DFT results

compound, symmetry, functional, Wulff-averaged surface energy [J m-2], relative area of the most exposed facet family in the Wulff construction [%], flatness of the equilibrium crystal habit, degree of elongation of the equilibrium particle shape, Wulff crystal sphericity, energy of formation of a 5 nm nanocrystal [eV/atom]
Ta2N3F, #12, r²SCAN, 0.65, 54, 2.16, 1.38, 0.76, -1.599